Simulation summary

rhombohedral La4Ba3S9 (R3) by r2SCAN+D3(BJ)-ATM (remark: doubtful) => hole mass (harmonic mean over directions) 1.199 m_e
Zn2Cd4SeTe5 (P3m1) by PBEsol => hole mass (harmonic mean over directions) 0.157 m_e, shear modulus (Hill average) 16.61 GPa, Young's modulus (Hill average) 44.38 GPa, elastic constant C11 70.22 GPa, elastic constant C12 32.82 GPa